DFT results

| formula | system | functional | remark | result |
|---|---|---|---|---|
| polar o-phase (Pca21) ZrO2 (001) film with 6 layers of metal ions and vacuum on both sides | Ps ∥ c, 1×2, 2 OH⁻ added on the face the polarization points toward and 2 H⁺ on the opposite face, 1 Hf for Zr per 53 Å² cell, dopants in the middle of the film | r2SCAN+rVV10 | not checked against measurements; sensitive to the arrangement of H; the k-mesh can miss a band edge | IP of the P+ surface 6.81 eV; ionization energy of the negative polar surface 5.88 eV; χ (P⁺ surface) 2.66 eV; electron affinity (EA) on the face with negative polarisation charge 1.74 eV; theoretical E_gap (counting any surface states) 4.1 eV |
| m-Hf0.5Zr0.5O2 (-111) slab in vacuum (P21/c, 6 cation layers) | Hf and Zr in alternate planes, with 2 H2O taken up on each face, doped with 2 La for Hf and 1 O vacancy per 44 Å² cell, dopants in the outermost cation layer at the face with the higher vacuum level before doping | one-shot HSE06 on r2SCAN+rVV10 orbitals and geometries | not checked against measurements; includes a lasting rearrangement of the host; sensitive to the arrangement of H; the k-mesh can miss a band edge | E_vac − E_VBM at the face with the higher vacuum level before doping 6.98 eV; I_P at the lower-vacuum-level face (pre-doping) 7.31 eV; electron affinity on the side that had the higher vacuum level in the undoped film 1.46 eV; electron affinity at the face with the lower vacuum level before doping 1.78 eV; theoretical E_gap (counting any surface states) 5.5 eV |
| free-standing rutile (P42/mnm) SnO2(110) slab with 2 cation layers | zero adsorbate coverage | one-shot HSE06 on r2SCAN+rVV10 orbitals and geometries | this method missed its lab check; the k-mesh can miss a band edge | ionisation potential from the bulk valence band maximum averaged over the two faces 9.20 eV |
| m-Hf0.5Zr0.5O2 (001) slab in vacuum (P21/c, 6 cation layers) | Hf and Zr on alternating planes, 2×1 lateral cell, bare faces, 2 In_Hf + 1 V_O in each 53 Å² cell, dopants at the film centre | r2SCAN+rVV10 | not checked against measurements; the k-mesh can miss a band edge | E_vac − E_VBM at the face with the higher vacuum level before doping 7.50 eV; I_P at the lower-vacuum-level face (pre-doping) 7.34 eV; electron affinity on the side that had the higher vacuum level in the undoped film 4.16 eV; electron affinity at the face with the lower vacuum level before doping 3.99 eV; theoretical E_gap (counting any surface states) 3.4 eV |
| unsupported 6-cation-layer Hf0.5Zr0.5O2 (101) slab cleaved from the tetragonal P42/nmc phase | indexed on a 3.6 × 3.6 × 5.2 Å cell, Hf and Zr in alternate planes, with 2 H2O taken up on each face, doped with 1 Sr for Hf and 1 O vacancy per 45 Å² cell, dopants in the second cation layer at the face with the higher vacuum level before doping | one-shot HSE06 on r2SCAN+rVV10 orbitals and geometries | not checked against measurements; includes a lasting rearrangement of the host; sensitive to the arrangement of H; the k-mesh can miss a band edge | E_vac − E_VBM at the face with the higher vacuum level before doping 6.48 eV; I_P at the lower-vacuum-level face (pre-doping) 7.72 eV; electron affinity on the side that had the higher vacuum level in the undoped film 0.88 eV; electron affinity at the face with the lower vacuum level before doping 2.12 eV; theoretical E_gap (counting any surface states) 5.6 eV |
| a free-standing (001) film of 6 cation layers cut from monoclinic (P21/c) HfO2 | 2×1 cell, bare, doped with 1 Nb for Hf and 1 N for O per 53 Å² cell, dopants in the middle layers | r2SCAN+rVV10 | not checked against measurements; the k-mesh can miss a band edge | E_vac − E_VBM at the surface with the higher E_vac 7.40 eV; ionisation potential referenced to the lower of the two faces' vacuum levels 7.26 eV; electron affinity χ on the side with the higher vacuum level 4.10 eV; electron affinity χ at the face with the lower vacuum level 3.96 eV; theoretical E_gap (counting any surface states) 3.3 eV |
| polar o-phase (Pca21) HfO2 (111) film with 6 layers of metal ions and vacuum on both sides | polar axis c, with 1 × (OH⁻ added on the positive face and H⁺ added on the negative face), doped with 2 N for O and 1 O vacancy per 45 Å² cell, dopants in the outermost cation layer at the polarization's positive face | one-shot HSE06 on r2SCAN+rVV10 orbitals and geometries | not checked against measurements; includes a lasting rearrangement of the host; sensitive to the arrangement of H; the k-mesh can miss a band edge | IP of the P+ surface 6.74 eV; ionization energy of the negative polar surface 6.14 eV; χ (P⁺ surface) 1.66 eV; electron affinity (EA) on the face with negative polarisation charge 1.07 eV; theoretical E_gap (counting any surface states) 5.1 eV |
| free-standing rutile (P42/mnm) TiO2(110) slab with 4 cation layers | 2×1 cell, 1 × (3 O replaced by 2 N) on each face per 38 Å² cell | one-shot HSE06 on r2SCAN+rVV10 orbitals and geometries | not checked against measurements; the k-mesh can miss a band edge | E_vac − E_VBM averaged over both surfaces 7.19 eV |
| freestanding (110)-oriented film of GeO2 in the α-PbO2 structure (Pbcn, 4 cation layers thick) | hkl in the 4.3 × 5.3 × 4.8 Å cell setting, 2 H2O/33 Å² adsorbed on each face | one-shot HSE06 on r2SCAN+rVV10 orbitals and geometries | this method missed its lab check; sensitive to the arrangement of H; the k-mesh can miss a band edge | ionisation potential from the bulk valence band maximum averaged over the two faces 8.61 eV |
| m-ZrO2 (111) slab in vacuum (P21/c, 6 cation layers) | clean film with 2 Gd on the Zr sublattice and 1 O vacancy per cell (A = 49 Å²), Gd in the second-outermost cation layer | r2SCAN+rVV10 | not checked against measurements; the k-mesh can miss a band edge; 4f levels left out | ionization energy of the surface near the dopants 6.38 eV; E_vac − E_VBM at the far surface 7.11 eV; electron affinity χ on the dopant side 2.59 eV; far-side electron affinity 3.32 eV; theoretical E_gap (counting any surface states) 3.8 eV |
| polar o-phase (Pca21) Hf0.5Zr0.5O2 (100) film with 6 layers of metal ions and vacuum on both sides | c the polar axis, planes alternately Hf and Zr, 1×2 in-plane supercell, bare, 1 Hf replaced by Mg and 1 missing O per 51 Å² cell, dopants in the middle layers | one-shot HSE06 on r2SCAN+rVV10 orbitals and geometries | not checked against measurements; the doped film is only metastable; the k-mesh can miss a band edge | E_vac − E_VBM at the face with the higher vacuum level before doping 8.34 eV; I_P at the lower-vacuum-level face (pre-doping) 8.40 eV; electron affinity on the side that had the higher vacuum level in the undoped film 2.97 eV; electron affinity at the face with the lower vacuum level before doping 3.04 eV; theoretical E_gap (counting any surface states) 5.4 eV |
| freestanding Al2O3 thin film with (100) surfaces and 6 cation layers derived from the bulk θ structure (C2/m) | 1 exchanges of one O for 2 Cl on each face per 33 Å² cell, 2×1 supercell, hkl referred to 11.8 × 2.9 × 5.6 Å | one-shot HSE06 on r2SCAN+rVV10 orbitals and geometries | this method missed its lab check; the k-mesh can miss a band edge | ionisation potential from the bulk valence band maximum averaged over the two faces 10.43 eV |
| polar o-phase (Pca21) ZrO2 (011) film with 6 layers of metal ions and vacuum on both sides | polarization along c, per 38 Å² cell: 3 H2O on each side, 1 H⁺ removed from the positive side and added to the negative side | r2SCAN+rVV10 | not checked against measurements; some molecules are loosely bound and turn easily; sensitive to the arrangement of H; the k-mesh can miss a band edge | ionization energy of the negative polar surface 6.84 eV; χ (P⁺ surface) 1.55 eV; electron affinity (EA) on the face with negative polarisation charge 2.33 eV |
| m-HfO2 (001) slab in vacuum (P21/c, 6 cation layers) | p(2×1), clean surfaces, 2 Dy on Hf sites plus 1 O vacancy per 53 Å², dopants one cation layer below the surface | one-shot HSE06 on r2SCAN+rVV10 orbitals and geometries | not checked against measurements; includes a lasting rearrangement of the host; the k-mesh can miss a band edge; 4f levels left out | ionization energy of the surface near the dopants 8.80 eV; E_vac − E_VBM at the far surface 8.19 eV; electron affinity χ on the dopant side 3.58 eV; far-side electron affinity 2.96 eV; theoretical E_gap (counting any surface states) 5.2 eV |
| 10-cation-layer free-standing (110) slab of NaCl-type GaN (Fm-3m) | 2×2 slab, coverage of 3 H2O per 50 Å² on each face | r2SCAN+rVV10 | the same calculation in HSE06 missed its lab check; the film's outer layers changed phase; sensitive to the arrangement of H; the k-mesh can miss a band edge | ionisation potential from the bulk valence band maximum averaged over the two faces 3.83 eV |
| a free-standing (10-10) film of 6 cation layers cut from wurtzite (P63mc) AlN | 3×2 cell, bare, doped with 1 La for Al per 92 Å² cell, dopants in the outermost cation layer | r2SCAN+rVV10 | not checked against measurements; the k-mesh can miss a band edge | ionization energy of the surface near the dopants 4.71 eV; E_vac − E_VBM at the far surface 5.81 eV; electron affinity χ on the dopant side 1.80 eV; far-side electron affinity 2.90 eV; theoretical E_gap (counting any surface states) 2.9 eV |
| free-standing wurtzite (P6_3mc) AlN(10-10) slab with 6 cation layers | 3×2 cell, bare, 1 Ga_Al per 92 Å² cell, dopants in the second cation layer | r2SCAN+rVV10 | not checked against measurements; the k-mesh can miss a band edge | ionization energy of the surface near the dopants 5.84 eV; E_vac − E_VBM at the far surface 5.84 eV; electron affinity χ on the dopant side 2.65 eV; far-side electron affinity 2.65 eV; theoretical E_gap (counting any surface states) 3.2 eV |
| unsupported slab model of β-Ga2O3(100) built from 6 cation layers of the C2/m crystal | indexed with a 12.2 × 3.0 × 5.8 Å unit cell, 2×1 lateral cell, unpassivated faces, 2 Mg at Ga sites plus 1 vacant O site per 35 Å² cell, dopants in the outermost cation layer | one-shot HSE06 on r2SCAN+rVV10 orbitals and geometries | not checked against measurements; the k-mesh can miss a band edge | ionization energy of the surface near the dopants 7.66 eV; E_vac − E_VBM at the far surface 7.90 eV; electron affinity χ on the dopant side 3.81 eV; far-side electron affinity 4.05 eV; theoretical E_gap (counting any surface states) 3.9 eV |
| free-standing (001) slab of antipolar orthorhombic (Pbca) Hf0.5Zr0.5O2 with 6 cation layers | indexed on a 10.0 × 5.2 × 5.1 Å cell, Hf and Zr in alternate planes, bare, doped with 1 Si for Hf per 53 Å² cell, dopants in the outermost cation layer | r2SCAN+rVV10 | not checked against measurements; the k-mesh can miss a band edge | ionization energy of the surface near the dopants 7.22 eV; E_vac − E_VBM at the far surface 7.06 eV; electron affinity χ on the dopant side 3.25 eV; far-side electron affinity 3.08 eV; theoretical E_gap (counting any surface states) 4.0 eV |